First-principles data

Calculations on the reaction [C2H5S2]* + MoCl5 → Cl* + [C2H5S2]MoCl4* at a full inhibitor layer of 1,2-ethanedithiol (bound by ethanedithiol → C2H5S2* + ½ H2; 3.4 per nm²) on TiN (100), bare (cell footprint 1.78 nm²) with r2SCAN+rVV10 (remark: the reference layer relaxed to a lower form) yield a Bader charge of the reacting Ti atom at the transition state of 1.89 e, a Bader charge of the reacting S atom at the transition state of -0.52 e, a Bader charge of the reacting Mo atom at the transition state of 1.89 e and a Bader charge of the reacting Cl atom at the transition state of -0.57 e. With transition-state theory on HSE06-D3(BJ)//r2SCAN+rVV10, we obtain for the reaction [C3H7O]* + HfCl4 → Cl* + [C3H7O]HfCl3 at a full inhibitor layer of isopropanol (bound by iPrOH + OH* → C3H7O* + H2O; 5.0 per nm²) on amorphous HfO2 film surface with an areal OH density of 6.7/nm² (1.19 nm² slab cell, gas phase at 10 Pa) (remark: not checked against measurements; from a constrained structure, not a true saddle; one patch of a glass that a learned potential made; other bonds change too; the top may be a constrained point on the way into the layer; with estimated vibrations) a Arrhenius activation energy of the reaction from the adsorbed state (250 °C) of 0.85 eV, a log10 of the rate constant of the reaction from the adsorbed state in s⁻¹ (250 °C) of 3.4, a log10 of the reverse rate constant in s⁻¹ (250 °C) of 2.5 and a log10 of the reaction probability per collision (250 °C) of -8.6.